Computed values

Pt2Al3 in P-3m1, under biaxial strain of -1.6% in the (0001) plane | PBEsol | DOS within ~0.2 eV of EF 0.169 states/eV per atom | energy relative to the unstrained structure 7.687 meV per atom | average of the two in-plane principal stresses (tension taken as positive) -4.728 GPa
BaMo2As2 in I4/mmm, on the lattice of BaCr2As2 | PBE | DOS within ~0.2 eV of EF 0.697 states/eV per atom
Ge2C3 in R3m | optB88-vdW | DOS within ~0.2 eV of EF 0.154 states/eV per atom
Pb3C2Ge in P3m1 | PBE | DOS within ~0.2 eV of EF 0.231 states/eV per atom
Pt4GeSi3 in Pm, -1.6% uniaxial deformation along [010] | rSCAN | DOS within ~0.2 eV of EF 0.233 states/eV per atom
LaTaTe in P4/nmm, under 2 GPa | PW91 | DOS within ~0.2 eV of EF 1.532 states/eV per atom
TaWMoAs3 in Amm2 | revTPSS | DOS within ~0.2 eV of EF 0.511 states/eV per atom
Na4Hg2SbAs in Amm2 | PBEsol+D3(BJ) | DOS within ~0.2 eV of EF 0.326 states/eV per atom